Computed values

BiSbSe2Te, As substituting for Se (next to 1 Bi and 2 Sb) in a sheet, 1 in 8; DFT (LDA) (remark: doubtful); WF: 5.66 eV
(11-20) Mn2SbBi surface [P-6m2, #187], 6.3-Å-thick slab; PW91 (remark: doubtful: it includes the strain energy of another functional's geometry); surface formation energy: 0.89 J/m2
(001) MoPt2-type Ni2V surface, 3.8-Å-thick slab; DFT-PBEsol; mean density of states in a window of roughly ±0.2 eV centred on EF: 2.025 states/eV per atom
(11-20) Al2AsSb surface [R3m, #160], 10.5-Å-thick slab; PBE0@PBE; ionisation energy: 5.67 eV
Bi2Sb4Te9, neutral missing antimony atom (site 1 of 4) in a sheet, 30-atom supercell; DFT (r2SCAN); thickness d from the bottommost to the topmost atom: 7.522 angstrom; mean outward displacement of first-shell atoms from the defect site: -0.021 angstrom; largest host-atom relaxation distance: 0.289 angstrom
Cu3Ba2YO7 [Pmmm, #47], chlorine substituting for oxygen (site 3 of 4), doped with 14.3% chlorine; WC (remark: doubtful); mean density of states in a window of roughly ±0.4 eV centred on EF: 0.477 states/eV per atom
(010) SnPb4S3Te2 surface [I4mm, #107], 9.3-Å-thick slab; DFT-PBE; ionisation energy: 4.09 eV
Mg4GeSiO8 [P3m1, #156]; DFT-PBE; calculated largest spacing between adjacent energy levels near the Fermi level: 3.807 eV; calculated HOMO-LUMO gap: 3.807 eV